Simulation summary

Calculations on rhombohedral Hf2WAl3 (space group R-3m, #166) with HISS+SOC yield an average DOS within approximately ±0.4 eV of the Fermi level of 0.402 states/eV per atom. With HSE06, we obtain for Zr substituting for Ta in Ti3TaRu2 (space group P4/mmm) (1 in 4) an average DOS within approximately ±0.4 eV of the Fermi level of 0.476 states/eV per atom. Calculations on Cl_C (site 1 of 2) in rhombohedral Ti5C4O (space group R-3m, #166) (1 in 16) with HSE06 yield an average DOS within approximately ±0.4 eV of the Fermi level of 0.207 states/eV per atom. With TM, we obtain for monoclinic CaLaN4 (space group C2, #5) an average DOS within approximately ±0.4 eV of the Fermi level of 0.459 states/eV per atom. With r²SCAN+rVV10, we obtain for Hf substituting for Ta in 2H-TaS2 (space group P63/mmc) (1 in 8) (remark: doubtful: the cells may differ in a second way, such as a distortion that only some of them made, so their differences needn't come from the stated change) an average DOS within approximately ±0.4 eV of the Fermi level of 0.518 states/eV per atom. With HSE06, we obtain for trigonal Ru2BiO6 (space group P-31m, #162) an average DOS within approximately ±0.4 eV of the Fermi level of 0.585 states/eV per atom. With mBEEF, we obtain for orthorhombic ScZr5Rh6 (space group Cmmm, #65) an average DOS within approximately ±0.4 eV of the Fermi level of 0.868 states/eV per atom. With PBEsol, we obtain for Au substituting for Co in D019 WCo3 (space group P63/mmc) (1 in 18) an average DOS within approximately ±0.4 eV of the Fermi level of 0.848 states/eV per atom, a degree of spin polarisation around EF of -5.30 %, a M_tot per cell of 3.637 Bohr magnetons and a highest spin magnetic moment among all atomic sites of 0.312 Bohr magnetons.